With rev-vdW-DF2, we obtain for CoH(PF₃)₂(a) → CoH(PF₃)(a) + PF₃(a) at the Si-terminated CoSi₂(111) surface (remark: this method missed its lab check) an activation barrier from the adsorbed reactant of 0.65 eV.
Calculations on the reaction cyclo[CH2CH2CHCHCH]* → CpH* + H* on Rh(211) with rev-vdW-DF2 (remark: this method missed its lab check) yield an activation barrier from the adsorbed reactant of 0.20 eV.
With RPBE//rev-vdW-DF2, we obtain for the reaction Mo(N(CH3)2)4* → Mo(CH3NCH2)(N(CH3)2)3* + H* on Mo(110) precovered with 3.4 C2H5 per nm² (1.75 nm² cell) (remark: the reactant is unbound in this method, so this means little) an activation barrier from the adsorbed reactant of 0.51 eV.
With rev-vdW-DF2, we obtain for the reaction Ru(C2H5)Cp(CO)2* → Ru(C2H5)Cp(CO)* + CO* on Ru(0001) precovered with 7.5 H per nm² (1.59 nm² cell) (remark: this method missed its lab check on clean surfaces' barriers) an activation barrier from the adsorbed reactant of 0.08 eV, an energy of the transition state relative to the gas-phase reactant of -2.51 eV and an energy of the transition state less that on the clean surface, both relative to the gas of 0.17 eV.
With optB88-vdW//rev-vdW-DF2, we obtain for the reaction cyclo[C(CH2CH3)CH2CH2CHCH]* → EtCpH* + H* on Ir(111) (EtCpH: 1-ethylcyclopentadiene) (remark: the same calculation in rev-vdW-DF2 missed its lab check) an activation barrier from the adsorbed reactant of 0.39 eV.
With optB88-vdW//rev-vdW-DF2, we obtain for the fragmentation of surface-bound CCHCHCHC into surface-bound CHCHCHC and a carbon adatom on the silicon-terminated (021) face of C49 TiSi₂ (axes chosen so that a < c < b) (remark: the same calculation in rev-vdW-DF2 missed its lab check) an activation barrier from the adsorbed reactant of 0.94 eV.
Calculations on the loss of one N atom from adsorbed CCN to the Al/Ir-terminated IrAl(110) surface, leaving C2* and N* with optB88-vdW//rev-vdW-DF2 (remark: the same calculation in rev-vdW-DF2 missed its lab check) yield an activation barrier from the adsorbed reactant of 2.07 eV.
Calculations on bond scission in SiBrCl* yielding SiBr* + Cl* on hexagonal MoSi₂(101̄1) terminated by Si atoms with rev-vdW-DF2 (remark: this method missed its lab check) yield an activation barrier from the adsorbed reactant of 0.22 eV.